WO3 [No. 14], Bi substituting for W (BiW) by r2SCAN with HSE06 band edges (remark: a further charge may be stable; this method missed its lab check) → highest stable charge state 3 e, lowest stable charge state -3 e
luzonite Ga3AlAs4 [P-43m], interstitial Pd, an ordered alloy by HSE06 hybrid DFT (remark: a lower state may be missing; a charge may not be stable; this method missed its lab check) → highest stable charge state 1 e, lowest stable charge state 0.00 e
ordered In0.25Al0.75P [No. 215], Ti substituting for In (TiIn), ordered alloy by r2SCAN with HSE06 band edges (remark: this method missed its lab check) → highest stable charge state 1 e, lowest stable charge state -1 e
tetragonal BaTiO3 [P4mm], Pd on Ti's site by r2SCAN with HSE06 band edges (remark: the perfect host is probably unstable at 0 K; a further charge may be stable) → highest stable charge state 0.00 e
GaAlSb2 [P-4m2], Rh on Ga's site, an ordered alloy by HSE06 hybrid DFT (remark: a lower state may be missing) → highest stable charge state 1 e
2H-MoTe2, Pd substituting for Mo (PdMo) by r2SCAN+rVV10 with HSE06 band edges (remark: a charge may not be stable; a further charge may be stable) → highest stable charge state 2 e
Aurivillius-phase SrBi2Ta2O9 [Cmc21], interstitial Co by HSE06 hybrid DFT (remark: a lower state may be missing; a further charge may be stable; this method missed its lab check) → highest stable charge state 5 e, lowest stable charge state 0.00 e
monoclinic ordered Ga0.125Al0.875N [Cm, No. 8], Bi at the Al position, alloy with ordered site occupancy, 4b crystallographic site with 4 adjacent nitrogen atoms, 1.89 Å away on average by r2SCAN with HSE06 band edges → highest stable charge state 2 e
Al8SbAs7 [F-43m], interstitial Co, an ordered alloy by r2SCAN with HSE06 band edges (remark: a lower state may be missing; a further charge may be stable) → highest stable charge state 1 e, lowest stable charge state 0.00 e
wurtzite BeO [No. 186], interstitial Ag atom (Ag_i) by DD-RSH-CAM (remark: a lower state may be missing; the carriers may be the host's own; a charge may not be stable; a further charge may be stable; this method missed its lab check) → highest stable charge state 3 e
rock-salt PbSe [Fm-3m], interstitial F by HSE06 hybrid DFT (remark: a lower state may be missing; this method missed its lab check) → highest stable charge state 0.00 e, lowest stable charge state -1 e
YAG (Y3Al5O12) [Ia-3d], interstitial Pd by r2SCAN with HSE06 band edges (remark: a lower state may be missing; a further charge may be stable; the carriers may be the host's own; a charge may not be stable) → highest stable charge state 4 e
CdI2-type HfS2, interstitial K atom (K_i) by DD-RSH-CAM (remark: a lower state may be missing; this method missed its lab check) → highest stable charge state 1 e, lowest stable charge state 0.00 e
ordered In0.5Al0.5P [No. 115], Ge substituting for In (GeIn) by DD-RSH-CAM (remark: a lower state may be missing; a further charge may be stable; this method missed its lab check) → highest stable charge state 1 e
trigonal Te [No. 152], interstitial P atom (P_i) by HSE06 hybrid DFT (remark: a lower state may be missing; a charge may not be stable; a further charge may be stable; this method missed its lab check) → highest stable charge state 3 e
ferroelectric LiNbO3, K substituting for Nb (KNb) by DD-RSH-CAM → highest stable charge state 4 e, lowest stable charge state -4 e